DFT results

Mg-Y-Au-Al compound Mg₃Y₃Au₂Al (P6̄2m, no. 189), neutral interstitial Mg, 27-atom supercell, elemental reference states; WC (remark: doubtful: it includes the strain energy of another functional's geometry); formation energy: 2.19 eV
ordered W₀.₅Mo₂.₅Al (P4̄m2, no. 115), neutral Mo on the Al site, 32-atom supercell, elemental reference states; GGA-PBEsol; formation energy: 1.77 eV
Ge2Sb4STe7 (Cm), neutral S-on-Ge antisite (6-fold site), 42-atom cell, from the pure elements; r²SCAN+rVV10 (remark: doubtful: it includes the strain energy of another functional's geometry); formation energy: 1.00 eV
Si₆Ge₅Sn (Pm, no. 6), neutral vacant Si site (site 1 of 6), 24-atom supercell, elemental reference states; optB88-vdW (remark: doubtful: it includes the strain energy of another functional's geometry); formation energy: 2.09 eV
ScRh₂NiB (scandium rhodium nickel boride) (P4/mmm, no. 123), neutral vacant Rh site, 30-atom supercell, elemental reference states; r²SCAN-L (remark: doubtful: it includes the strain energy of another functional's geometry); formation energy: 1.55 eV
Ba-Ni-Cu compound BaNi₂Cu₃ (Cmcm, no. 63), neutral interstitial O, 24-atom supercell, elemental reference states; BEEF-vdW (remark: doubtful: it includes the strain energy of another functional's geometry); formation energy: -2.31 eV
ordered LaPt₂Ga₁.₅Al₀.₅ (P4̄m2, no. 115), neutral Pt on the Ga site (4-fold site), 30-atom supercell, elemental reference states; GGA-PBEsol; formation energy: 0.60 eV
Ca-Pt-Sn compound CaPtSn (P31m, no. 157), neutral vacant Pt site (next to 6 Ca and 3 Sn), 27-atom supercell, elemental reference states; LDA (remark: doubtful: it includes the strain energy of another functional's geometry); formation energy: 1.74 eV
Ge₁₁C (C2, no. 5), neutral interstitial Ge, 24-atom simulation cell, Ge-rich chemical potentials; SCAN (remark: doubtful: it includes the strain energy of another functional's geometry); formation energy: 1.33 eV
Zr-Ni-Cu compound ZrNiCu₄ (F4̄3m, no. 216), neutral vacant Zr site, 24-atom supercell, elemental reference states; r²SCAN; formation energy: 3.98 eV
Cu4Te2S (P21/m), neutral N interstitial, 28-atom cell, from the pure elements; vdW-DF-cx (remark: doubtful: it includes the strain energy of another functional's geometry); formation energy: 1.57 eV
MgZrNb₂O₈ (magnesium zirconium niobium oxide) (C2, no. 5), neutral vacant O site (site 2 of 4), 24-atom supercell, elemental reference states; optB86b-vdW (remark: doubtful: it includes the strain energy of another functional's geometry); formation energy: 5.27 eV
Cs3RbTe2 (P-4m2), neutral Cs vacancy (site 1 of 3), 24-atom cell, from the pure elements; r²SCAN+D4; formation energy: 2.88 eV
NbOBr3 (P-421m), neutral Br vacancy (1-fold site), 40-atom cell, from the pure elements; HSE06+D3(BJ) (remark: doubtful: it includes the strain energy of another functional's geometry); formation energy: 2.32 eV
Cs2TaBr6 (Fm-3m), neutral Ta vacancy, 36-atom cell, from the pure elements; rev-vdW-DF2 (remark: doubtful: it includes the strain energy of another functional's geometry); formation energy: 3.35 eV
Mg₃Cd₂HgTe₆ (magnesium cadmium mercury telluride) (Cm, no. 8), neutral vacant Te site (site 6 of 6), 36-atom supercell, elemental reference states; LDA (remark: doubtful: it includes the strain energy of another functional's geometry); formation energy: 3.38 eV
ordered In₀.₈₇₅Ga₀.₁₂₅Te₀.₂₅Se₀.₇₅ (Pm, no. 6), neutral vacant In site (site 2 of 7), 32-atom supercell, elemental reference states; PBEsol+D3(BJ) (remark: doubtful: it includes the strain energy of another functional's geometry); formation energy: 2.44 eV
YGa6AlN8 (P-42m), neutral N vacancy (next to 3 Ga and 1 Y), 32-atom cell, from the pure elements; GGA-PBEsol; formation energy: 2.80 eV
RbYIn2Cl6 (R3), neutral In vacancy (site 1 of 2), 30-atom cell, from the pure elements; r²SCAN (remark: doubtful: it includes the strain energy of another functional's geometry); formation energy: 1.42 eV
ordered Sn₀.₁₂₅Ge₀.₈₇₅ (P4̄m2, no. 115), neutral vacant Ge site (site 2 of 4), 32-atom simulation cell, Ge-rich chemical potentials; HSE06 (remark: doubtful: it includes the strain energy of another functional's geometry); formation energy: 2.37 eV
LaNiSb₂ (lanthanum nickel antimonide) (P4/nmm, no. 129), neutral interstitial Sb, 32-atom supercell, elemental reference states; LDA (remark: doubtful: it includes the strain energy of another functional's geometry); formation energy: 1.49 eV
ordered WSSe₀.₅Te₀.₅ (P3m1, no. 156), neutral vacant S site (site 2 of 4), 36-atom supercell, elemental reference states; rVV10; formation energy: 3.64 eV
Ag-Al compound Ag₃Al (P4/mmm, no. 123), neutral vacant Al site, 32-atom simulation cell, Al-rich chemical potentials; GGA-PBEsol; formation energy: 0.65 eV
TiSn₃S₅Se₃ (P1, no. 1), neutral vacant S site (site 3 of 5), 24-atom supercell, elemental reference states; HSE06+D3(BJ) (remark: doubtful: it includes the strain energy of another functional's geometry); formation energy: 2.15 eV